Simulation summary

InAlGa2O6 (space group R3) was studied in PBEsol, where its shear modulus (Hill average) equals 89.72 GPa, its Young's modulus (Hill average) equals 234.9 GPa, its elastic constant C11 equals 362.8 GPa, its elastic constant C12 equals 167.2 GPa, its elastic constant C13 equals 120.5 GPa and its elastic constant C33 equals 315.8 GPa.

Within PET-OMat-S (machine-learned potential), InAlS3 (space group R3c) is found to have a shear modulus (Hill average) of 34.59 GPa, a Young's modulus (Hill average) of 90.64 GPa, an elastic constant C11 of 138.1 GPa, an elastic constant C12 of 66.05 GPa, an elastic constant C13 of 46.13 GPa and an elastic constant C33 of 126.8 GPa.

Mo2WSn6 (space group C222) was studied in PET-OMAD-S (machine-learned potential), where its shear modulus (Hill average) equals 69.09 GPa, its Young's modulus (Hill average) equals 177.6 GPa, its highest zone-centre vibration of the computed cell equals 211.5 cm⁻¹, its energy of mixing from MoSn2 and WSn2 in the P6222 structure equals -0.841 meV/atom, its Poisson's ratio (Hill average) equals 0.285 and its longitudinal speed of sound in a polycrystal equals 4.673 km/s.

AgAuHgSiTe4 (space group I-4) was studied in PET-OMAD-S (machine-learned potential), where its shear modulus (Hill average) equals 14.14 GPa, its Young's modulus (Hill average) equals 38.70 GPa, its highest zone-centre vibration of the computed cell equals 329.7 cm⁻¹, its energy of mixing from Ag2HgSiTe4 and Au2HgSiTe4 in the I-42m structure equals 1.346 meV/atom, its Poisson's ratio (Hill average) equals 0.369 and its longitudinal speed of sound in a polycrystal equals 3.102 km/s.

Within EAM (force field), NiCu2Au (space group P2/m) is found to have a shear modulus (Hill average) of 28.37 GPa, a Young's modulus (Hill average) of 78.50 GPa, a highest zone-centre vibration of the computed cell of 237.4 cm⁻¹, an energy of mixing from NiCu3 and NiAu3 in the R-3m structure of -57.35 meV/atom, a Poisson's ratio (Hill average) of 0.384 and a longitudinal speed of sound in a polycrystal of 3.507 km/s.

Within SevenNet-0 (machine-learned potential), TiCrN2 (space group P4/mmm) is found to have a shear modulus (Hill average) of 88.36 GPa, a Young's modulus (Hill average) of 242.7 GPa, an elastic constant C11 of 417.5 GPa, an elastic constant C12 of 324.9 GPa, an elastic constant C13 of 194.2 GPa and an elastic constant C33 of 614.7 GPa.

zinc-blende InN was studied in GFN1-xTB (tight binding), where its shear modulus (Hill average) equals 30.68 GPa, its Young's modulus (Hill average) equals 81.30 GPa, its elastic constant C11 equals 110.5 GPa, its elastic constant C12 equals 61.04 GPa, its elastic constant C44 equals 35.45 GPa and its Poisson's ratio (Hill average) equals 0.325.

Within PET-OMat-S (machine-learned potential), TaVN2 (space group P-6) is found to have a shear modulus (Hill average) of 161.7 GPa, a Young's modulus (Hill average) of 411.5 GPa, an elastic constant C11 of 479.2 GPa, an elastic constant C12 of 224.9 GPa, an elastic constant C13 of 167.7 GPa and an elastic constant C33 of 648.5 GPa.

Within PET-OMat-S+D3(BJ) (machine-learned potential), Y3Sc2InN6 (space group P3m1) is found to have a shear modulus (Hill average) of 113.5 GPa, a Young's modulus (Hill average) of 279.1 GPa, an elastic constant C11 of 334.4 GPa, an elastic constant C12 of 96.93 GPa, an elastic constant C13 of 87.89 GPa and an elastic constant C33 of 332.7 GPa.

Within MACE-MPA-0 (machine-learned potential), CaMg4Hf (space group P-6m2) is found to have a shear modulus (Hill average) of 9.35 GPa, a Young's modulus (Hill average) of 25.95 GPa, an elastic constant C11 of 75.78 GPa, an elastic constant C12 of 25.34 GPa, an elastic constant C13 of 25.02 GPa and an elastic constant C33 of 50.83 GPa.

Mo4IrPt3 (space group Pmm2) was studied in PET-MAD-S 1.6 (machine-learned potential), where its shear modulus (Hill average) equals 141.2 GPa and its Young's modulus (Hill average) equals 356.7 GPa.

Ag3PtAu2 (space group C2) was studied in EAM (force field), where its shear modulus (Hill average) equals 37.39 GPa, its Young's modulus (Hill average) equals 103.5 GPa, its highest zone-centre vibration of the computed cell equals 185.7 cm⁻¹, its energy of mixing from Ag2Au and Pt2Au in the C2/c structure equals 91.32 meV/atom, its Poisson's ratio (Hill average) equals 0.385 and its longitudinal speed of sound in a polycrystal equals 3.578 km/s.